With GGA-PBEsol, we obtain for CoPtNi2 [I4/mmm] a longitudinal sound velocity vl (polycrystalline) of 5.387 km/s, a transverse wave speed cT in a polycrystalline solid of 2.846 km/s and an elastic Debye temperature θD of 417.2 K.
Calculations on orthorhombic Na4TlI5 [Immm] with GGA-PBEsol yield a ΔEf of -1.28 eV per atom.
With HSE, we obtain for beta-potassium borohydride(100) (t_film = 4.6 Å) a separation of the film's two opposite outermost atomic planes of 4.010 Å and a smallest interatomic separation of 1.221 Å.
With r²SCAN+rVV10+SOC, we obtain for a neutral Zn-on-Ti antisite (site 2 of 3) in Ti5MoZn4 [P4/mmm] (40-atom cell, from the pure elements) (remark: doubtful: it includes the strain energy of another functional's geometry) an E_form of 0.49 eV.
Calculations on monoclinic Li2PbGeS3Se(010) [Cm] (t_film = 18.4 Å) with HSE03 yield a theoretical smallest direct gap of 2.798 eV.
With GGA-PBEsol, we obtain for B substituting for Zn (site 2 of 4) in Hg3Zn4Te7 [P1] (1 in 8) (remark: doubtful) a substitutional energy of 2.98 eV.
With rev-vdW-DF2, we obtain for orthorhombic La2Ru2Al(100) [Immm] (t_film = 8.0 Å) an electron work function of 3.26 eV.
With GGA-PBEsol, we obtain for cubic RhNi3(111) [Pm-3m] (t_film = 4.1 Å) an average nearest-neighbor distance ⟨dNN⟩ of 2.454 Å, a separation of the film's two opposite outermost atomic planes of 2.032 Å and a smallest interatomic separation of 2.445 Å.
Calculations on orthorhombic GaB2P3 [Imm2] with r²SCAN yield a CBM effective mass of 0.32 mₑ.
Calculations on Ca substituting for Ru in FeSi-type RuSi [P213] (1 in 16) with r²SCAN yield a substitutional energy of 2.78 eV.
Calculations on marcasite-type nickel diselenide(100) [Pnnm] (t_film = 7.3 Å) with DFT-LDA yield an electron work function of 4.95 eV.
Calculations on Cl substituting for Se (site 3 of 7) in trigonal ordered ZnS0.125Se0.875 [P3m1] (1 of 21 replaced) with PET-OMAD-S (machine-learned potential) yield a substitutional energy of 0.42 eV.
Calculations on the (100) surface of ScSeS [P-1] (3.7 Å film) with r²SCAN+SOC (remark: doubtful: it includes the strain energy of another functional's geometry) yield a surface energy σ of 0.58 J m-2.
With PET-OMAD-S (machine-learned potential), we obtain for a neutral Te vacancy (site 1 of 6) in rhombohedral Mg2Zn5STe6 [R3m] (42-site supercell, all Δμ = 0 relative to the elemental phases) an E_form of 2.54 eV.
Calculations on Pb substituting for Al (next to 5 Al, 4 Ni and 4 Pt) in RhPtNiAl3 [P4mm] (1 in 12) with GGA-PBEsol yield a density of states N(E) averaged over approximately EF ± 0.4 eV of 0.384 states/eV per atom.
With HSE, we obtain for Pb substituting for Ge (4-fold site) in monoclinic Ca2PtGe2 [C2/m] (1 of 12 replaced) a density of states N(E) averaged over approximately EF ± 0.4 eV of 0.326 states/eV per atom.
With HSE, we obtain for trigonal Ru2RhAl3(10-10) [P-3m1] (t_film = 10.9 Å) a theoretical energy band gap of 0.00 eV.
Calculations on the (110) surface of Ti2Fe [I4/mmm] (12.5 Å film) with HSE yield an electron work function of 4.19 eV.
With HSE, we obtain for a neutral Mg vacancy (site 3 of 3) in triclinic Mg5HfAu6 [P-1] (24 atoms per supercell) a density of states N(E) averaged over approximately EF ± 0.4 eV of 0.329 states/eV per atom.
With HSE12s, we obtain for trigonal NaRhS2(11-20) [P-3m1] (t_film = 9.0 Å) a theoretical energy band gap of 1.22 eV.
With GGA-PBEsol, we obtain for SrSiBi2O8 [P-3] a ΔEf of -1.54 eV per atom.
Calculations on Ti substituting for As (3-fold site) in monoclinic arsenic triselenide [C2/m] (1 of 12 replaced) with BEEF-vdW (remark: doubtful) yield a net spin magnetization integrated over the cell of 0.499 μB and a largest on-site spin moment of 0.243 μB.
With GGA-PBEsol, we obtain for monoclinic CoPt2Ni3(010) [Cm] (t_film = 6.6 Å) a density of states N(E) averaged over approximately EF ± 0.2 eV of 1.452 states/eV per atom and a largest on-site spin moment of 2.045 μB.
With r²SCAN, we obtain for N substituting for O in trigonal Cd2OS [P3m1] (11.1% N-doped) (remark: doubtful) a net spin magnetization integrated over the cell of 0.434 μB and a largest on-site spin moment of 0.047 μB.
With GGA-PBEsol, we obtain for tetragonal Zn2PAt [I-42d] (remark: without LO-TO splitting) a highest optical phonon frequency at Γ of 402 cm⁻¹.
Calculations on tetragonal actinium oxychloride [P4/nmm] with GGA-PBEsol yield a ΔEf of -3.26 eV per atom.
Calculations on Sc substituting for Mg (4-fold site) in tetragonal magnesium boron nitride [P4/mmm] (1 of 24 replaced) with HSE yield a theoretical widest band gap in the vicinity of the Fermi level of 1.239 eV and a theoretical ε(lowest unoccupied) − ε(highest occupied) of 0.000 eV.
With r²SCAN, we obtain for Cu substituting for Cd in Mg2CdZnTe4 [Amm2] (1 in 4) a unit-cell parameter a of 4.470 Å, a length of lattice vector b of 8.976 Å, a unit cell dimension c of 12.83 Å, a mean dopant–neighbour distance over the 4 closest atoms of 2.600 Å and a ΔV/V (per-atom volumes) of -1.962 %.
With HSE, we obtain for trigonal Ag2Cu2Al [P3m1] a density of states N(E) averaged over approximately EF ± 0.4 eV of 0.219 states/eV per atom.
With r²SCAN+SOC, we obtain for tetragonal Cu2ZnAlSe4 [I-42m] a density of states N(E) averaged over approximately EF ± 0.4 eV of 0.501 states/eV per atom.
Calculations on orthorhombic Ti5C4O [Immm] with r²SCAN yield a density of states N(E) averaged over approximately EF ± 0.2 eV of 0.253 states/eV per atom.
With r²SCAN, we obtain for Al substituting for Sn (9-fold site) in monoclinic Ca3Ni2Sn4 [C2/m] (1 of 16 replaced) a density of states N(E) averaged over approximately EF ± 0.4 eV of 0.488 states/eV per atom.